Simulation summary

According to r2SCAN+rVV10 with HSE06 band edges, the Ni$_2$Si(100)/SiO$_2$(110) [I$\bar{4}$2d] interface (remark: this method failed a lab check: a barrier's change between two metals on one substrate) has an electron barrier of 3.68 eV and a hole barrier of 4.15 eV.
At the r2SCAN+rVV10 with HSE06 band edges level, the TaIr$_3$(110)/B$_6$As(10$\bar{1}$1) interface (remark: this method failed a lab check: a barrier's change between two metals on one substrate) shows an electron barrier of 1.79 eV and a hole barrier of 1.61 eV.
At the r2SCAN+rVV10 with HSE06 band edges level, In(101) on Ca-terminated CaZrO$_3$(010) shows an electron barrier of 1.63 eV.
According to r2SCAN with hybrid band edges, GaP covered by a-Al$_{0.6}$Hf$_{0.4}$O$_{1.7}$ (remark: a learned potential made the glass; this method failed its lab check) has an electron barrier of 1.929 eV and a hole barrier of 2.645 eV.
According to r2SCAN with hybrid band edges, 1L WSe$_2$ covered by a-Nd$_{0.6}$Sc$_{0.4}$O$_{1.29}$N$_{0.14}$ (remark: a learned potential made the glass; this method failed its lab check; 4f levels left out) has an electron barrier of 2.595 eV and a hole barrier of -0.166 eV.
At the r2SCAN with hybrid band edges level, amorphous Y0.6Al0.4O1.5 on 4H-SiC (remark: a learned potential made the glass; this method failed a lab check: barrier for electrons) shows an electron barrier of 0.759 eV.
At the r2SCAN with hybrid band edges level, 1L MoTe$_2$ covered by a-Al$_{0.6}$Ti$_{0.4}$O$_{1.7}$ (remark: a learned potential made the glass; this method failed its lab check) shows an electron barrier of 0.632 eV and a hole barrier of 3.848 eV.
At the r2SCAN+rVV10 with HSE06 band edges level, Pm-3m LaMg(100) on P-3m1 ThCu2P2(0001) (remark: this method failed a lab check: a barrier's change between two metals on one substrate) shows an electron barrier of -0.05 eV and a hole barrier of 0.40 eV.
At the r2SCAN+rVV10 with HSE06 band edges level, the VB(010)/cubic GaN(110) interface (remark: this method failed a lab check: a barrier's change between two metals on one substrate) shows an electron barrier of 0.62 eV and a hole barrier of 2.39 eV.
At the r2SCAN+rVV10 with HSE06 band edges level, the Ir(110)/La$_2$Hf$_2$O$_7$(110) interface (remark: this method failed a lab check: a barrier's change between two metals on one substrate) shows an electron barrier of 2.59 eV and a hole barrier of 3.32 eV.
At the r2SCAN+rVV10 with HSE06 band edges level, monolayer arsenene on Ga(010) (remark: the sheet didn't stay whole; this method failed a lab check: a barrier's change between two contacts, against spectra) shows an electron barrier of 0.718 eV and a hole barrier of 1.387 eV.
At the r2SCAN+rVV10 with HSE06 band edges level, the TaB$_2$(10$\bar{1}$1)/hexagonal CdSe(0001)A interface (remark: this method failed a lab check: a barrier's change between two metals on one substrate) shows an electron barrier of -0.13 eV and a hole barrier of 1.59 eV.